{"compound": "RuAl (ruthenium aluminide)", "space_group": "Pm-3m", "system": "vacancy-mediated migration of Cd, substitutional on the Ru site, paired with V_Ru", "method": "optB86b-vdW on r2SCAN geometries", "remark": "not checked against measurements; an upper bound; activation energies built on it missed their lab check", "3D migration barrier [eV]": 2.33, "E_saddle,max (solute hops) − E_min (solute–vacancy pair) [eV]": 1.63}
{"compound": "TiN (titanium nitride)", "system": "Ti-vacancy-assisted migration of Ti-site Mn, path: the lowest for long-range travel", "method": "DFT-PBEsol", "remark": "not checked against measurements", "E_mig [eV]": 3.34}
{"compound": "TiB2 (titanium diboride)", "space_group": "P6/mmm", "system": "vacancy-mediated migration of Re, substitutional on the Ti site, paired with V_Ti", "method": "PBEsol on r2SCAN geometries", "remark": "not checked against measurements; activation energies built on it missed their lab check", "migration barrier within the (001) plane [eV]": 7.31, "upper-bound activation energy for migration in three dimensions [eV]": 9.27, "E_saddle,max (solute hops) − E_min (solute–vacancy pair) [eV]": 7.31}
{"compound": "ZrC", "space_group": "Fm-3m", "system": "Cd migration by the vacancy mechanism, on Zr's site, paired with a vacancy of Zr", "method": "RPBE on r2SCAN geometries", "remark": "not checked against measurements; an upper bound; a lower path may be missing; activation energies built on it missed their lab check", "3D migration barrier [eV]": 5.01, "E_saddle,max (solute hops) − E_min (solute–vacancy pair) [eV]": 3.55}
{"compound": "diffusion of the pair of substitutional Mg and a vacancy on Ni sites in bulk CsCl-type NiAl", "method": "RPBE", "remark": "not checked against measurements", "E_mig [eV]": 2.42}
{"compound": "hafnon (hafnium silicate)", "system": "interstitial He (He_i) diffusion, path: the lowest for long-range travel along one line, charge 0", "method": "DFT-PBEsol", "remark": "not checked against measurements", "E_mig [eV]": 0.05, "migration volume ΔVm = ∂Em/∂P [Å3]": 0.3, "dE_m/dε for in-plane biaxial strain, (001) plane (ε > 0 in tension) [meV/%]": -11, "change in migration barrier per unit tensile strain, uniaxial stress along [100] [meV/%]": -5}
{"compound": "diffusion of the Ni vacancy along the coincidence interface of Si-terminated NiSi2(111) with Ta-terminated WC-type TaN(0001)", "system": "7:12 lattice match, 10.9° rotation, strains of -1% and -1% in TaN", "method": "DFT-r2SCAN", "remark": "this method missed its lab check; an idealized interface", "activation energy for migration along [-101] [eV]": 1.62, "activation energy for migration along [1-21] [eV]": 1.62, "lowest activation energy for migration along the boundary minus that in the bulk [eV]": -0.60, "migration barrier in the easiest direction minus the bulk's, plus the segregation energy [eV]": -1.18}
{"compound": "TiSi (titanium monosilicide)", "space_group": "Pnma", "system": "vacancy-mediated migration of Ta, Ti-site substitution plus Ti vacancy, b < c < a cell convention", "method": "DFT-r2SCAN", "remark": "not checked against measurements; activation energies built on it missed their lab check", "Em along [010] [eV]": 4.08, "upper-bound activation energy for migration in three dimensions [eV]": 4.53, "E_saddle,max (solute hops) − E_min (solute–vacancy pair) [eV]": 4.08}
{"compound": "IrO2 (iridium oxide)", "space_group": "P42/mnm", "system": "interstitial Ti (Ti_i) diffusion", "method": "HSE06 on r2SCAN geometries", "remark": "not checked against measurements; a structure wasn't relaxed in its final electronic state; a hybrid on so coarse a k-mesh is unreliable in a metal", "Em along [001] [eV]": 0.03}
{"compound": "NbC (niobium carbide)", "space_group": "Fm-3m", "system": "vacancy-mediated migration of Zn, substitutional on the Nb site, paired with V_Nb", "method": "DFT-r2SCAN", "remark": "not checked against measurements; activation energies built on it missed their lab check", "3D migration barrier [eV]": 4.23, "E_saddle,max (solute hops) − E_min (solute–vacancy pair) [eV]": 0.66}
{"compound": "MoC (molybdenum monocarbide)", "space_group": "P-6m2", "system": "vacancy-mediated migration of Cd, substitutional on the C site, paired with V_C", "method": "optB86b-vdW on r2SCAN geometries", "remark": "not checked against measurements; an upper bound; activation energies built on it missed their lab check", "migration barrier within the (001) plane [eV]": 2.47, "upper-bound activation energy for migration in three dimensions [eV]": 4.32, "E_saddle,max (solute hops) − E_min (solute–vacancy pair) [eV]": 1.59}
{"compound": "Ta4N3", "space_group": "I4/mmm", "system": "interstitial Au (Au_i) diffusion, rock-salt (B1) derivative with ordered vacancies", "method": "optB86b-vdW on r2SCAN geometries", "remark": "not checked against measurements; a lower path may be missing", "migration barrier within the (001) plane [eV]": 4.33, "upper-bound activation energy for migration in three dimensions [eV]": 4.74, "solution energy at the highest saddle point, relative to bulk Au [eV]": 10.12}
{"compound": "MoP", "space_group": "P-6m2", "system": "Ta migration by the vacancy mechanism, on Mo's site, paired with a vacancy of Mo", "method": "DFT-r2SCAN", "remark": "not checked against measurements; a structure wasn't relaxed in its final electronic state; activation energies built on it missed their lab check", "migration barrier within the (001) plane [eV]": 4.12, "upper-bound activation energy for migration in three dimensions [eV]": 5.78, "E_saddle,max (solute hops) − E_min (solute–vacancy pair) [eV]": 4.05}
{"compound": "CoSi2 (cobalt disilicide)", "space_group": "Fm-3m", "system": "vacancy-mediated migration of Rh, from substitutional Rh on the Si sublattice plus an Si vacancy, the most stable pair having Rh on an Co site", "method": "RPBE on r2SCAN geometries", "remark": "not checked against measurements; an upper bound; a lower path may be missing; activation energies built on it missed their lab check", "3D migration barrier [eV]": 1.92, "E_saddle,max (solute hops) − E_min (solute–vacancy pair) [eV]": 1.55}
{"compound": "NbN", "space_group": "P-6m2", "system": "Cd migration by the interstitial mechanism", "method": "PBEsol on r2SCAN geometries", "remark": "not checked against measurements; a lower, disordered structure isn't counted", "migration barrier within the (001) plane [eV]": 1.96, "3D migration barrier [eV]": 2.64, "solution energy at the highest saddle point, relative to bulk Cd [eV]": 15.79, "E_int − E_min, with E_int for the true interstitial and E_min for the lowest-energy form, on a host site [eV]": 1.02, "diffusion barrier between interstitial sites, excluding paths that rest on a host atom's site [eV]": 1.62}
{"compound": "Ir (iridium)", "space_group": "Fm-3m", "system": "vacancy-mediated migration of Cd, substitutional on the Ir site, paired with V_Ir", "method": "DFT-r2SCAN", "remark": "not checked against measurements", "3D migration barrier [eV]": 2.57, "E_saddle,max (solute hops) − E_min (solute–vacancy pair) [eV]": 0.84, "binding energy of the solute–vacancy pair (positive values mean binding) [eV]": 0.27}
{"compound": "Hf (hafnium)", "space_group": "P63/mmc", "system": "vacancy-mediated migration of Sc, substitutional on the Hf site, paired with V_Hf", "method": "DFT-r2SCAN", "remark": "not checked against measurements", "3D migration barrier [eV]": 1.09, "E_saddle,max (solute hops) − E_min (solute–vacancy pair) [eV]": 0.84, "binding energy of the solute–vacancy pair (positive values mean binding) [eV]": 0.01}
{"compound": "HfC (hafnium carbide)", "space_group": "Fm-3m", "system": "interstitial Au (Au_i) diffusion", "method": "DFT-r2SCAN", "remark": "not checked against measurements", "3D migration barrier [eV]": 3.23, "solution energy at the highest saddle point, relative to bulk Au [eV]": 11.03, "E_int − E_min, with E_int for the true interstitial and E_min for the lowest-energy form, on a host site [eV]": 2.42, "diffusion barrier between interstitial sites, excluding paths that rest on a host atom's site [eV]": 0.80}
{"compound": "vacancy diffusion on the O sublattice along the (100) twin boundary of monoclinic HfO2", "system": "q = 0", "method": "DD-PBE0", "remark": "the same calculation in r2SCAN missed its lab check; not relaxed in its magnetic state", "activation energy for migration along [001] [eV]": 1.94, "lowest activation energy for migration along the boundary minus that in the bulk [eV]": -0.14, "migration barrier in the easiest direction minus the bulk's, plus the segregation energy [eV]": -0.13}
{"compound": "diffusion of the pair of substitutional Ti and a vacancy on Si sites along the Σ11 (113)[1-10] symmetric tilt grain boundary in fluorite NiSi2", "method": "DFT-PBEsol", "remark": "not checked against measurements", "activation energy for migration along [1-10] [eV]": 1.95, "activation energy for migration along [33-2] [eV]": 2.95, "lowest activation energy for migration along the boundary minus that in the bulk [eV]": 0.71, "migration barrier in the easiest direction minus the bulk's, plus the segregation energy [eV]": -0.89}
{"compound": "diffusion of the interstitial N along the Σ3 (112)[1-10] symmetric tilt grain boundary in L12 Al3Sc", "method": "RPBE", "remark": "not checked against measurements", "activation energy for migration along [1-10] [eV]": 1.12, "activation energy for migration along [11-1] [eV]": 1.47, "lowest activation energy for migration along the boundary minus that in the bulk [eV]": 0.22, "migration barrier in the easiest direction minus the bulk's, plus the segregation energy [eV]": -0.62}
{"compound": "Pd2Si (palladium silicide)", "space_group": "P-62m", "system": "vacancy-mediated migration of Na, substitutional on the Pd site, paired with V_Pd", "method": "optB86b-vdW on r2SCAN geometries", "remark": "not checked against measurements; activation energies built on it missed their lab check", "migration barrier within the (001) plane [eV]": 1.25, "upper-bound activation energy for migration in three dimensions [eV]": 1.68, "E_saddle,max (solute hops) − E_min (solute–vacancy pair) [eV]": 0.55}
{"compound": "Nb4N3", "space_group": "I4/mmm", "system": "vacancy-mediated migration of K, substitutional on the Nb site, paired with V_Nb", "method": "DFT-r2SCAN", "remark": "not checked against measurements; activation energies built on it missed their lab check", "migration barrier within the (001) plane [eV]": 3.62, "upper-bound activation energy for migration in three dimensions [eV]": 4.61, "E_saddle,max (solute hops) − E_min (solute–vacancy pair) [eV]": 2.69}
{"compound": "Ru2Al3", "space_group": "I4/mmm", "system": "Bi migration by the vacancy mechanism, on Al's site, paired with a vacancy of Al", "method": "PBEsol on r2SCAN geometries", "remark": "not checked against measurements; an upper bound; activation energies built on it missed their lab check", "migration barrier within the (001) plane [eV]": 1.78, "upper-bound activation energy for migration in three dimensions [eV]": 4.05, "E_saddle,max (solute hops) − E_min (solute–vacancy pair) [eV]": 0.96}